Computed values

When tetragonal CuGa2AsS2 (I-4m2, tetragonal) (+2% uniaxial strain along [100]) is calculated with PBEsol+D3(BJ), the calculated band gap Eg is 0.00 eV.
When tetragonal Nb10ReNi (I4/mmm, tetragonal) is calculated with TM, the calculated band gap Eg is 0.00 eV.
We ran r2SCAN on rhombohedral ScLiO2 (R-3m, rhombohedral) (remark: doubtful) and found that its hole eff. mass (directional harmonic avg.) is 1.169 m₀.
When orthorhombic NbSi (Cmcm, orthorhombic) is calculated with HSE06, the density of states N(E) averaged over approximately EF ± 0.2 eV is 0.430 states/eV per atom and the average band velocity magnitude at EF is 6.393 10⁵ m/s.
We ran PBE0-1/3 on orthorhombic Cd2OS (Pnma, orthorhombic) and found that its calculated Eg^dir is 2.377 eV.
We ran LAK on triclinic ordered TaAs0.75P1.25 (P1, triclinic) and found that its calculated band gap Eg is 0.00 eV.
When monoclinic Au2HgSnSeTe3 (Cm, monoclinic) is calculated with PBEsol, the elastic-constant Debye temperature TD is 138.6 K.
When tetragonal Fe8Co2GaSn (I4/mmm, tetragonal) is calculated with r2SCAN+rVV10 (remark: doubtful: it includes the strain energy of another functional's geometry), the E_form is 0.01 eV atom⁻¹.
We ran MACE-MPA-0+D3(BJ) (machine-learned potential) on monoclinic CO2 (Cc, monoclinic) and found that its E_form is -1.01 eV atom⁻¹.
When rhombohedral Pt4Au (R-3m, rhombohedral) is calculated with r2SCAN, the lowest optical phonon frequency at Γ (imaginary shown as negative) is 31.68 cm⁻¹.
When rhombohedral ordered Cd0.5Hg0.5Se (R3m, rhombohedral) is calculated with PBEsol (remark: without LO-TO splitting), the highest Γ-point phonon frequency is 180 cm⁻¹.
We ran rVV10 on Hg4Br5ClI2 (Fmm2) (remark: doubtful: the cell and its end members may not have kept one structure) and found that its ΔE_mix vs. Pmm2 Hg2Br3I and Pmm2 Hg2Cl3I is 1.399 meV atom⁻¹.
We ran HSE06 on monoclinic NbW4Mo (C2/m, monoclinic) (remark: without LO-TO splitting) and found that its highest Γ-point phonon frequency is 279 cm⁻¹.
We ran SevenNet-0 (machine-learned potential) on triclinic Bi2Sb4O8S (P-1, triclinic) and found that its volume per atom is 20.2 Å^3/atom.
We ran LDA on tetragonal RbKCaH4 (I4mm, tetragonal) (+3.6% shear strain between [001] and [100]) and found that its elastic strain energy is 0.786 meV atom⁻¹ and its shear stress component is 0.387 GPa.
We ran MS0 on tetragonal HfZrW2Ge2 (I4mm, tetragonal) (remark: doubtful: it includes the strain energy of another functional's geometry) and found that its E_form is -0.47 eV atom⁻¹.